First-principles data

Within AM05, SrHgSn2 [Cmcm] (remark: doubtful: it includes the strain energy of another functional's geometry) is found to have an energy of formation of -0.44 eV/atom.
Within WC, BaGa$_{2}$Se$_{2}$Te$_{2}$ [Cccm] is found to have an energy of formation of -0.91 eV/atom.
Within rev-vdW-DF2, As$_{2}$SSe$_{2}$ [C2/m] is found to have an energy of formation of -0.16 eV/atom.
ScPdSb$_{2}$ [P4/nmm] was studied in r²SCAN, where its energy of formation equals -0.70 eV/atom.
Within PBEsol, TiMoTaC$_{3}$ [C2/c] is found to have an energy of formation of -0.57 eV/atom.
V$_{2}$Ir$_{3}$Cd [P4/mmm] was studied in r²SCAN, where its energy of formation equals -0.40 eV/atom.
Ni$_{2}$Ru$_{7}$ [Immm] was studied in PET-OMat-S (machine-learned potential), where its energy of formation equals 0.12 eV/atom.
IrCo2Cu2Al [Imm2] was studied in vdW-DF (remark: doubtful: it includes the strain energy of another functional's geometry), where its energy of formation equals 0.01 eV/atom.
MnRu$_{5}$Si$_{4}$ [P4/mmm] was studied in HSE06 (remark: not the ground state), where its energy of formation equals -0.74 eV/atom.
Within r²SCAN, SbBPAs [R3m] (remark: doubtful: it includes the strain energy of another functional's geometry) is found to have an energy of formation of 0.01 eV/atom.
Within rev-vdW-DF2, SrAg2Te2 [I4/mmm] is found to have an energy of formation of -0.67 eV/atom.
Ag$_{8}$In$_{3}$Au [R3m] was studied in PET-MAD-S 1.6 (machine-learned potential), where its energy of formation equals 0.08 eV/atom.